formula, symmetry, theory, result
TaNbN2, "P-6m2, No. 187", GGA-PBE, V/N 10.7 A^3/atom
B2 TiRu, "Pm-3m, No. 221", optB88-vdW, elastic constant C44 83.57 GPa; ν (Hill average) 0.293; polycrystalline longitudinal sound velocity 6.524 km/s; transverse wave speed c_T in a polycrystalline solid 3.531 km/s; Debye temperature (elastic) 479.5 K